At the Boltzmann equation in r²SCAN level, MgZnSnO₄ in P4₁22 (temperature: 300, grain: 20) shows a r2SCAN BTE lattice thermal conductivity at 300 K, averaged over x, y and z of 14.88 W/(m·K), a lattice thermal conductivity along the least conductive direction at 300 K (BTE, r2SCAN) of 14.31 W/(m·K), a highest-to-lowest directional ratio of lattice thermal conductivity κ_l at 300 K obtained by solving the BTE with r2SCAN force constants of 1.12, a mean relative spectral width of the phonon modes at 300 K from Boltzmann transport theory at the r²SCAN level of 1.21 %, a fraction of the phonon thermal conductivity carried by interband tunneling at 300 K (r2SCAN BTE) of 2.86 % and a r2SCAN orientationally averaged lattice thermal conductivity κ_lat for 20 nm grains at 300 K of 3.04 W/(m·K).